First-principles data

## monoclinic OsPr3I3 (space group P21/m, no. 11)
r2SCAN+rVV10 results
Os-site V_zz: -9.27 ×10²¹ V/m²
Os-site field-gradient asymmetry parameter: 0.32
size of the Os NMR quadrupolar coupling C_Q: 193 MHz
position of the highest-frequency peak in the osmium NQR spectrum: 98.0 MHz

## tetragonal Pt3IrBa2Sb4 (space group P-4m2, no. 115)
r2SCAN meta-GGA results
Ir-site V_zz: 3.04 ×10²¹ V/m²
Ir-site field-gradient asymmetry parameter: 0.00

## tetragonal Al2PtRh (space group P4/mmm, no. 123)
r2SCAN meta-GGA results
Pt-site V_zz: -10.1 ×10²¹ V/m²
Pt-site field-gradient asymmetry parameter: 0.00
Rh-site V_zz: -0.54 ×10²¹ V/m²

## cubic Al3IrTi (space group Pm-3m, no. 221)
r2SCAN meta-GGA results
Ir-site V_zz: -1.58 ×10²¹ V/m²
Ir-site field-gradient asymmetry parameter: 0.55

## monoclinic Au2La6CO (space group P21/c, no. 14)
r2SCAN meta-GGA results
Au-site V_zz: 9.65 ×10²¹ V/m²
Au-site field-gradient asymmetry parameter: 0.22
size of the Au NMR quadrupolar coupling C_Q: 128 MHz
position of the highest-frequency peak in the gold NQR spectrum: 64.4 MHz

## triclinic MnHg2CsBr8 (space group P-1, no. 2)
r2SCAN+U+rVV10 results
Hg-site V_zz: 27.0 ×10²¹ V/m²
Hg-site field-gradient asymmetry parameter: 0.55

## hexagonal Sn3PtPdRhLa3 (space group P-6, no. 174)
r2SCAN meta-GGA results
Pt-site V_zz: 45.4 ×10²¹ V/m²
Pt-site field-gradient asymmetry parameter: 0.00

## LaRhPtIn2 (space group P4/nmm)
r2SCAN meta-GGA results
Pt-site V_zz: -2.99 ×10²¹ V/m²
Pt-site field-gradient asymmetry parameter: 0.00

## monoclinic PtLa2Ge (space group P21/m, no. 11)
r2SCAN meta-GGA results
Pt-site V_zz: 39.1 ×10²¹ V/m²
Pt-site field-gradient asymmetry parameter: 0.19

## rhombohedral TiAuS2 (space group R-3m, no. 166)
r2SCAN meta-GGA results
Au-site V_zz: -37.0 ×10²¹ V/m²
Au-site field-gradient asymmetry parameter: 0.00
size of the Au NMR quadrupolar coupling C_Q: 489 MHz
position of the highest-frequency peak in the gold NQR spectrum: 245 MHz

## orthorhombic In2PtY5 (space group Pbam, no. 55)
r2SCAN meta-GGA results
Pt-site V_zz: -19.3 ×10²¹ V/m²
Pt-site field-gradient asymmetry parameter: 0.48

## orthorhombic OsTm3 (space group Pnma, no. 62)
r2SCAN meta-GGA results
Os-site V_zz: 13.4 ×10²¹ V/m²
Os-site field-gradient asymmetry parameter: 0.21
size of the Os NMR quadrupolar coupling C_Q: 279 MHz
position of the highest-frequency peak in the osmium NQR spectrum: 141 MHz

## Cs2CeAu2Se4 (space group C2/m)
r2SCAN+rVV10 results
Au-site V_zz: 23.4 ×10²¹ V/m²
Au-site field-gradient asymmetry parameter: 0.17

## tetragonal Ga2PtTi2 (space group P4/mbm, no. 127)
r2SCAN meta-GGA results
Pt-site V_zz: -1.91 ×10²¹ V/m²
Pt-site field-gradient asymmetry parameter: 0.00

## ScTi2AuN (space group P4/mmm)
r2SCAN meta-GGA results
Au-site V_zz: -2.72 ×10²¹ V/m²
Au-site field-gradient asymmetry parameter: 0.28
size of the Au NMR quadrupolar coupling C_Q: 36.0 MHz
position of the highest-frequency peak in the gold NQR spectrum: 18.2 MHz

## ScRhIrZn (space group Pmmm)
r2SCAN meta-GGA results
Ir-site V_zz: -14.9 ×10²¹ V/m²
Ir-site field-gradient asymmetry parameter: 0.22
size of the Ir NMR quadrupolar coupling C_Q: 293 MHz
position of the highest-frequency peak in the iridium NQR spectrum: 148 MHz

## La2Rh3Ir2B4 (space group Fmmm)
r2SCAN meta-GGA results
Ir-site V_zz: 18.5 ×10²¹ V/m²
Ir-site field-gradient asymmetry parameter: 0.23

## tetragonal InCdAu4Y2 (space group P4/mmm, no. 123)
r2SCAN meta-GGA results
Au-site V_zz: 1.60 ×10²¹ V/m²
Au-site field-gradient asymmetry parameter: 0.84
size of the Au NMR quadrupolar coupling C_Q: 21.1 MHz
position of the highest-frequency peak in the gold NQR spectrum: 11.7 MHz

## orthorhombic AuFrS (space group Cmcm, no. 63)
r2SCAN+rVV10 results
Au-site V_zz: -56.6 ×10²¹ V/m²
Au-site field-gradient asymmetry parameter: 0.13
size of the Au NMR quadrupolar coupling C_Q: 749 MHz
position of the highest-frequency peak in the gold NQR spectrum: 376 MHz

## triclinic C18H16AuCl2N2P (space group P-1, no. 2)
r2SCAN+rVV10 results
Au-site V_zz: -57.1 ×10²¹ V/m²
Au-site field-gradient asymmetry parameter: 0.13
size of the Au NMR quadrupolar coupling C_Q: 755 MHz
position of the highest-frequency peak in the gold NQR spectrum: 378 MHz

## orthorhombic NiLa10Si5 (space group Fmm2, no. 42)
r2SCAN meta-GGA results
Ni-site V_zz: 7.49 ×10²¹ V/m²
Ni-site field-gradient asymmetry parameter: 0.00
size of the Ni NMR quadrupolar coupling C_Q: 29.3 MHz
position of the highest-frequency peak in the nickel NQR spectrum: 14.7 MHz

## Sr8Pd5Pt (space group I-4)
r2SCAN meta-GGA results
Pt-site V_zz: -6.91 ×10²¹ V/m²
Pt-site field-gradient asymmetry parameter: 0.00

## orthorhombic AuNiCa (space group Imma, no. 74)
r2SCAN meta-GGA results
Au-site V_zz: -29.7 ×10²¹ V/m²
Au-site field-gradient asymmetry parameter: 0.00
size of the Au NMR quadrupolar coupling C_Q: 393 MHz
position of the highest-frequency peak in the gold NQR spectrum: 197 MHz

## monoclinic Zn6Cu3Pt (space group P21/m, no. 11)
r2SCAN meta-GGA results
Pt-site V_zz: 2.43 ×10²¹ V/m²
Pt-site field-gradient asymmetry parameter: 0.37

## trigonal Au2YBaGe2 (space group P-3m1, no. 164)
r2SCAN meta-GGA results
Au-site V_zz: 34.5 ×10²¹ V/m²
Au-site field-gradient asymmetry parameter: 0.00
size of the Au NMR quadrupolar coupling C_Q: 457 MHz
position of the highest-frequency peak in the gold NQR spectrum: 228 MHz
Ge-site V_zz: 0.94 ×10²¹ V/m²

## tetragonal IrRuCaAs2 (space group I-4m2, no. 119)
r2SCAN meta-GGA results
Ru-site V_zz: 0.80 ×10²¹ V/m²

## monoclinic IrRhSr2O6 (space group C2/m, no. 12)
r2SCAN meta-GGA results
Ir-site V_zz: 2.63 ×10²¹ V/m²
Ir-site field-gradient asymmetry parameter: 0.99
size of the Ir NMR quadrupolar coupling C_Q: 52.0 MHz
position of the highest-frequency peak in the iridium NQR spectrum: 29.9 MHz

## orthorhombic GaIr2Sc2 (space group Immm, no. 71)
r2SCAN meta-GGA results
Ir-site V_zz: -40.2 ×10²¹ V/m²
Ir-site field-gradient asymmetry parameter: 0.84

## BaIrZnIn2 (space group P4/mmm)
r2SCAN meta-GGA results
Ba-site V_zz: 0.14 ×10²¹ V/m²
size of the Ba NMR quadrupolar coupling C_Q: 0.796 MHz
position of the highest-frequency peak in the barium NQR spectrum: 0.398 MHz
Ir-site V_zz: -3.93 ×10²¹ V/m²
Ir-site field-gradient asymmetry parameter: 0.00

## Cs2NaIrH6 (space group P-3m1)
r2SCAN meta-GGA results
Ir-site V_zz: 5.37 ×10²¹ V/m²
Ir-site field-gradient asymmetry parameter: 0.00
size of the Ir NMR quadrupolar coupling C_Q: 106 MHz
position of the highest-frequency peak in the iridium NQR spectrum: 53.0 MHz

## NbV2Pt9 (space group P4/mmm)
r2SCAN meta-GGA results
V-site V_zz: 0.20 ×10²¹ V/m²

## monoclinic CdHg2GeF6 (space group C2/m, no. 12)
r2SCAN+rVV10 results
Hg-site V_zz: 3.97 ×10²¹ V/m²
Hg-site field-gradient asymmetry parameter: 0.29
size of the Hg NMR quadrupolar coupling C_Q: 37.2 MHz
position of the highest-frequency peak in the mercury NQR spectrum: 18.8 MHz